aniline adsorbed on bare α-quartz SiO2(0001), closed by siloxane bridges (adsorbed without dissociation, 0.70/nm²) was studied in r2SCAN+rVV10, where its deformation energy of the surface equals 0.02 eV, its deformation energy of the adsorbate equals 0.00 eV, its interaction energy of the deformed adsorbate and surface equals -0.54 eV and its nonlocal dispersion term of the adsorption energy equals -0.33 eV.

3-hexyne adsorbed on β-Si3N4(0001) with 6.0 NH2 and 6.0 NH per nm² (adsorbed without dissociation, 0.67/nm²) was studied in r2SCAN+rVV10, where its deformation energy of the surface equals 0.01 eV, its deformation energy of the adsorbate equals 0.01 eV, its interaction energy of the deformed adsorbate and surface equals -0.55 eV and its nonlocal dispersion term of the adsorption energy equals -0.31 eV.

SiH3(ads) on a-Al2O3, OH site density 7.2 /nm² (adsorbed without dissociation, 0.90/nm²) was studied in r2SCAN+rVV10 (remark: one small patch, and a learned potential made the glass; the surface is metastable, as it has a lower form), where its deformation energy of the surface equals 0.91 eV, its deformation energy of the adsorbate equals 0.00 eV, its interaction energy of the deformed adsorbate and surface equals -1.37 eV, its nonlocal dispersion term of the adsorption energy equals -0.21 eV, its zero-point energy change on adsorption equals 0.15 eV and its highest harmonic wavenumber of the adsorbate equals 2262 cm-1.

Within r2SCAN+rVV10, NH3 adsorbed on the fluorinated m-HfO2(-111) surface with a surface F density of 18.3 nm⁻² (adsorbed without dissociation, 0.76/nm²) (remark: the surface is metastable, as it has a lower form; a bond of the surface opens) is found to have a deformation energy of the surface of 0.62 eV, a deformation energy of the adsorbate of 0.01 eV, an interaction energy of the deformed adsorbate and surface of -2.05 eV, a nonlocal dispersion term of the adsorption energy of -0.18 eV, a zero-point energy change on adsorption of 0.15 eV and a highest harmonic wavenumber of the adsorbate of 3530 cm-1.

HfCl4 on 1 ML H-capped Si(110) (one H atop each top Si) (adsorbed without dissociation, 0.80/nm²) was studied in r2SCAN+rVV10, where its deformation energy of the surface equals 0.01 eV, its deformation energy of the adsorbate equals 0.01 eV, its interaction energy of the deformed adsorbate and surface equals -0.39 eV, its nonlocal dispersion term of the adsorption energy equals -0.27 eV, its zero-point energy change on adsorption equals 0.01 eV and its highest harmonic wavenumber of the adsorbate equals 396 cm-1.

imidazole adsorbed on bare θ-TaN(0001), ending in Ta (adsorbed without dissociation, 1.12/nm²) was studied in r2SCAN+rVV10 (remark: the surface is metastable, as it has a lower form), where its deformation energy of the surface equals 0.16 eV, its deformation energy of the adsorbate equals 3.79 eV, its interaction energy of the deformed adsorbate and surface equals -7.79 eV and its nonlocal dispersion term of the adsorption energy equals -0.56 eV.

O3/fluorinated rutile-TiO2(110) (F_t 5.2 nm⁻², F_br 5.2 nm⁻²) (adsorbed without dissociation, 0.87/nm²) was studied in r2SCAN+rVV10 (remark: the surface is metastable, as it has a lower form), where its deformation energy of the surface equals 0.01 eV, its deformation energy of the adsorbate equals 0.00 eV, its interaction energy of the deformed adsorbate and surface equals -0.26 eV, its nonlocal dispersion term of the adsorption energy equals -0.14 eV, its zero-point energy change on adsorption equals 0.03 eV and its highest harmonic wavenumber of the adsorbate equals 1241 cm-1.

Mo(NtBu)2(NMe2)2 adsorbed on bare Cu(111) (adsorbed without dissociation, 0.67/nm²) was studied in r2SCAN+rVV10, where its deformation energy of the surface equals 0.54 eV, its deformation energy of the adsorbate equals 1.11 eV, its interaction energy of the deformed adsorbate and surface equals -3.61 eV and its nonlocal dispersion term of the adsorption energy equals -1.32 eV.